Computed values

[DFT (PBEsol)] Mn₃NbTi₂ [P4/mmm], -1.5% strain applied along the [001] axis: reflectance R at λ = 589 nm = 62.35 %, refractive index at a wavelength of 589 nm = 4.760, extinction coefficient k at 589 nm = 4.171, refractive index at a wavelength of 193 nm = 0.736, extinction coefficient k at 193 nm = 2.664